Computed values

Au2Sc3Mg in Pmc21, orthorhombic, Vac_Au^{×} (next to 4 Mg and 5 Sc), 24-atom cell, from the pure elements by GGA-PBEsol => defect formation enthalpy ΔH_f 2.56 eV
MoZr2Si6(001) in C222, orthorhombic, 20.0 Å film by HISS+SOC => DOS within ~0.2 eV of E_F 0.264 states/eV per atom
V2TiSi6(001) in C222, orthorhombic, 12.8 Å film by GGA-PBEsol => DOS within ~0.2 eV of E_F 0.668 states/eV per atom
AuAlS2 in P42/m, (101) surface, 8.3 Å film by HSE06 hybrid DFT => theoretical direct band gap 3.672 eV
Nb2GaC MAX phase in P63/mmc, Sn substituting for Ga, 1 in 8 by GGA-PBEsol => substitution energy 0.30 eV
Al2Ir6B, (111)-oriented slab, about 9 Å thick (on the ordered crystal's own axes), with Ga for the outermost Al by GGA-PBEsol => DOS within ~0.2 eV of E_F 0.895 states/eV per atom
La2GeI2 in R-3m, rhombohedral by HSE06+D3 => theoretical band gap E_g 0.75 eV
half-Heusler NiScSb(110), 12.8 Å film by LAK => electron affinity (EA) 3.69 eV
orthorhombic magnesium metasilicate perovskite, Cu_Mg, 1 in 8 by HISS (remark: doubtful) => theoretical largest E_g near the Fermi energy 4.507 eV; vs measured: undoped MgSiO3 (enstatite, Pbca): band gap 8.8 eV (300 K, normal-incidence specular reflectance)
Zr4GeC2S(11-20) in P-6m2, hexagonal, 8.4 Å film by WC => DOS within ~0.2 eV of E_F 0.498 states/eV per atom
Cs2AsBr5 in I4mm, tetragonal, Vac_Br^{×} (site 2 of 2), 32-atom cell by GW (G₀W₀@r2SCAN) => theoretical largest E_g near the Fermi energy 3.292 eV, theoretical HOMO-LUMO gap 3.292 eV
CaMg2Zn9 in C2/m, (100) surface, 12.7 Å film by r2SCAN+D4 => work function φ 4.30 eV